Calculated properties

We ran DFT (LDA) on the Ruddlesden–Popper (RP) compound Sr4Ti3O10 ((001) film at +2% biaxial strain, space group Aea2, the ideal Ruddlesden-Popper cell's axes a ≤ b) (remark: not checked against measurements; the cell is polar, so this may be a frozen ferroelectric's response) and found that its P_ion (formal charges) is 14.9 μC/cm². When anatase TiO2 with 1 Be for Ti and 2 Ta for Ti in 8 formula units (lowest arrangement found, stress-free, space group P1, the ideal anatase cell's axes a ≤ b) is calculated with DFT-PBEsol (remark: not checked against measurements; the cell is polar, so this may be a frozen ferroelectric's response; includes local shifts around the defects), the P_ion (formal charges) is 9.8 μC/cm². We ran r²SCAN+rVV10 on Bi-substituted rutile TiO2 (8-f.u. supercell, 2 Bi_Ti, 1 oxygen vacancy) (lowest arrangement found, stress-free, space group Cm, the ideal rutile cell's axes a ≤ b) (remark: not checked against measurements; the cell is polar, so this may be a frozen ferroelectric's response; undoped rutile TiO2 comes out much too soft; includes local shifts around the defects) and found that its P_ion (formal charges) is 17.1 μC/cm². When perovskite-phase SrTiO3 with Ca occupying 3 of the Sr sites in 8 formula units (one quasi-random cell, stress-free, space group Pm, pseudocubic axes a ≤ b ≤ c) is calculated with DFT (LDA) (remark: not checked against measurements; the perovskite cell's tilts and polarity may come from its cation order; the cell is polar, so this may be a frozen ferroelectric's response; omits the quantum motion that keeps real SrTiO3 non-polar; includes local shifts around the defects), the P_ion (formal charges) is 11.5 μC/cm². When Ruddlesden-Popper Ca3Ti2O7 (stress-free, space group Cmc21, the ideal Ruddlesden-Popper cell's axes a ≤ b) is calculated with r²SCAN+rVV10 (remark: not checked against measurements; the cell is polar, so this may be a frozen ferroelectric's response), the P_ion (formal charges) is 11.2 μC/cm². When the perovskite modification of SrTiO3 ((110) film clamped to the lattice of SrNbO3, space group Cc, pseudocubic axes a ≤ b) is calculated with DFT-PBEsol (remark: not checked against measurements; the cell is polar, so this may be a frozen ferroelectric's response; omits the quantum motion that keeps real SrTiO3 non-polar), the P_ion (formal charges) is 29.1 μC/cm². When rutile TiO2 with 1 Al for Ti and 1 interstitial Li in 8 formula units (lowest arrangement found, stress-free, space group P1, the ideal rutile cell's axes a ≤ b) is calculated with DFT-PBEsol (remark: not checked against measurements; the cell is polar, so this may be a frozen ferroelectric's response; undoped rutile TiO2 comes out much too soft; includes local shifts around the defects), the P_ion (formal charges) is 6.4 μC/cm². When the perovskite modification of SrTiO3 ((110) film at -3% biaxial strain, space group Imm2, pseudocubic axes a ≤ b) is calculated with r²SCAN+rVV10 (remark: not checked against measurements; functionals disagree on whether it's polar; the cell is polar, so this may be a frozen ferroelectric's response; omits the quantum motion that keeps real SrTiO3 non-polar), the P_ion (formal charges) is 5.0 μC/cm². When anatase TiO2 with 2 Y for Ti and 1 W for Ti in 8 formula units (lowest arrangement found, stress-free, space group P1, the ideal anatase cell's axes a ≤ b) is calculated with DFT-PBEsol (remark: not checked against measurements; the anatase cell is partly reconstructed; the cell is polar, so this may be a frozen ferroelectric's response; includes local shifts around the defects), the P_ion (formal charges) is 13.6 μC/cm². We ran DFT-PBEsol on perovskite-phase SrTiO3 with La occupying 2 of the Sr sites and Ga occupying 2 of the Ti sites in 8 formula units (one quasi-random cell, stress-free, space group Cm, pseudocubic axes a ≤ b ≤ c) (remark: not checked against measurements; functionals disagree on whether it's polar; the cell is polar, so this may be a frozen ferroelectric's response; omits the quantum motion that keeps real SrTiO3 non-polar; includes local shifts around the defects) and found that its P_ion (formal charges) is 4.1 μC/cm². When rutile-structured TiO2 with Ti-site Sn substitution (2 in 8 f.u.) (one quasi-random cell, stress-free, space group P1, the ideal rutile cell's axes a ≤ b) is calculated with DFT-PBEsol (remark: not checked against measurements; functionals disagree on how polar it is; the cell is polar, so this may be a frozen ferroelectric's response; undoped rutile TiO2 comes out much too soft; includes local shifts around the defects), the P_ion (formal charges) is 9.6 μC/cm². We ran DFT (LDA) on rutile TiO2 with 1 In for Ti and 1 Sb for Ti in 8 formula units (lowest arrangement found, stress-free, space group Cm, the ideal rutile cell's axes a ≤ b) (remark: not checked against measurements; the cell is polar, so this may be a frozen ferroelectric's response; undoped rutile TiO2 comes out much too soft; includes local shifts around the defects) and found that its P_ion (formal charges) is 11.4 μC/cm². We ran DFT-PBEsol on the 8-formula-unit anatase TiO2 cell containing 1 substitutional Bi_Ti and 1 interstitial H_i (lowest arrangement found, stress-free, space group P1, the ideal anatase cell's axes a ≤ b) (remark: not checked against measurements; the cell is polar, so this may be a frozen ferroelectric's response; includes local shifts around the defects) and found that its P_ion (formal charges) is 7.1 μC/cm². We ran DFT (LDA) on rutile-structured TiO2 with Ti-site Zr substitution (1 in 16 f.u.) (stress-free, space group Fmmm, the ideal rutile cell's axes a ≤ b) (remark: not checked against measurements; functionals disagree on whether it's polar; undoped rutile TiO2 comes out much too soft; includes local shifts around the defects) and found that its P_ion (formal charges) is 0.0 μC/cm². When an anatase cell of 8 TiO2 units in which erbium replaces 1 of the titanium atoms and fluorine replaces 1 of the oxygen atoms (lowest arrangement found, stress-free, space group Cmm2, the ideal anatase cell's axes a ≤ b) is calculated with r²SCAN+rVV10 (remark: not checked against measurements; functionals disagree on whether it's polar; the cell is polar, so this may be a frozen ferroelectric's response; includes local shifts around the defects), the P_ion (formal charges) is 4.7 μC/cm². We ran DFT (LDA) on perovskite CaTiO3 with 2 Y substituting for Ca and 1 Ca vacancy per 8 formula units (lowest arrangement found, stress-free, space group Pm, pseudocubic axes a ≤ b ≤ c) (remark: not checked against measurements; the perovskite cell's tilts and polarity may come from its cation order; the cell is polar, so this may be a frozen ferroelectric's response; includes local shifts around the defects) and found that its P_ion (formal charges) is 17.2 μC/cm². When (Sc, V) co-doped rutile TiO2 with 1 Sc and 1 V on Ti sites in 8 formula units (lowest arrangement found, stress-free, space group P1, the ideal rutile cell's axes a ≤ b) is calculated with DFT (LDA) (remark: not checked against measurements; the cell is polar, so this may be a frozen ferroelectric's response; undoped rutile TiO2 comes out much too soft; includes local shifts around the defects), the P_ion (formal charges) is 14.2 μC/cm². When a superlattice built from repeated rutile TiO2/ZrO2 (100) bilayers (1 and 1 cation planes in turn, stress-free, space group Cmc21, the ideal rutile cell's axes) is calculated with DFT-PBEsol (remark: not checked against measurements; the cell is polar, so this may be a frozen ferroelectric's response; undoped rutile TiO2 comes out much too soft), the P_ion (formal charges) is 23.5 μC/cm². When gallium-doped anatase TiO2 (16 f.u. cell, 3 Ti → Ga, 1 additional Ga inserted interstitially) (lowest arrangement found, stress-free, space group P1, the ideal anatase cell's axes a ≤ b) is calculated with r²SCAN+rVV10 (remark: not checked against measurements; the cell is polar, so this may be a frozen ferroelectric's response; includes local shifts around the defects), the P_ion (formal charges) is 7.3 μC/cm². We ran DFT-PBEsol on Y/Ta-substituted SrTiO3 in the perovskite structure (1 Ti-site Y and 1 Ti-site Ta per 8 f.u.) (lowest arrangement found, stress-free, space group P1, pseudocubic axes a ≤ b ≤ c) (remark: not checked against measurements; the cell is polar, so this may be a frozen ferroelectric's response; omits the quantum motion that keeps real SrTiO3 non-polar; includes local shifts around the defects) and found that its P_ion (formal charges) is 23.9 μC/cm². We ran DFT-PBEsol on the perovskite modification of BaTiO3 ((001) film at -3% biaxial strain, space group P4mm, pseudocubic axes a ≤ b) (remark: not checked against measurements; the cell is polar, so this may be a frozen ferroelectric's response) and found that its P_ion (formal charges) is 31.7 μC/cm². When Al-substituted rutile TiO2 (16-f.u. supercell, 2 Al_Ti, 1 oxygen vacancy) (lowest arrangement found, (101) film at +1% biaxial strain, space group P1, the ideal rutile cell's axes) is calculated with DFT (LDA) (remark: not checked against measurements; the rutile cell can't hold a distortion that may lower it; for one orientation of the dopants; the cell is polar, so this may be a frozen ferroelectric's response; undoped rutile TiO2 comes out much too soft; includes local shifts around the defects), the P_ion (formal charges) is 7.9 μC/cm². When rutile-structured TiO2 with Ti-site Hf substitution (1 in 8 f.u.) ((101) film clamped to the lattice of SnO2, space group P1, the ideal rutile cell's axes) is calculated with r²SCAN+rVV10 (remark: not checked against measurements; for one orientation of the dopants; the cell is polar, so this may be a frozen ferroelectric's response; undoped rutile TiO2 comes out much too soft; includes local shifts around the defects), the P_ion (formal charges) is 6.8 μC/cm². When rutile TiO2 with 1 Ti replaced by In and 1 by P in a supercell of 8 formula units (lowest arrangement found, stress-free, space group Cm, the ideal rutile cell's axes a ≤ b) is calculated with DFT-PBEsol (remark: not checked against measurements; the cell is polar, so this may be a frozen ferroelectric's response; undoped rutile TiO2 comes out much too soft; includes local shifts around the defects), the P_ion (formal charges) is 22.1 μC/cm².